compound & space group & functional & remark & electron effective mass [m_0] \\
\hline
TlGaAl3As5 & Imm2 & LDA & - & 0.05 \\
trigonal lithium strontium lead arsenide Li$_{2}$SrPbAs$_{2}$ & P$\bar{3}$m1 & TASK & - & 0.23 \\
cubic YSeCl & F$\bar{4}$3m & r2SCAN & - & 0.75 \\
tetragonal TiTlAuAg$_{2}$Te$_{4}$ & P$\bar{4}$2m & mBEEF & - & 1.42 \\
HfSn2S5Se & Cm & r2SCAN+D3(BJ) & - & 0.82 \\
orthorhombic AlIn$_{4}$PAs$_{4}$ & Imm2 & SOGGA11 & - & 0.03 \\
tetragonal potassium beryllium arsenide KBe$_{4}$As$_{3}$ & P4/mmm & r2SCAN & - & 0.40 \\
cubic barium indium oxide BaIn$_{2}$O$_{4}$ & Fd$\bar{3}$m & LDA & - & 0.29 \\
rhombohedral scandium cadmium oxide Sc$_{2}$CdO$_{4}$ & R3m & PBEsol & - & 0.45 \\
tetragonal Ba$_{4}$SbTe$_{2}$Cl & I4/mmm & r2SCAN & doubtful & 0.39 \\
monoclinic barium magnesium sulfide Ba$_{5}$MgS$_{6}$ & C2/m & r2SCAN+D3(BJ)-ATM & doubtful & 0.48 \\
trigonal scandium gallium aluminum phosphide ScGa$_{4}$AlP$_{6}$ & P3m1 & PBEsol & - & 1.24 \\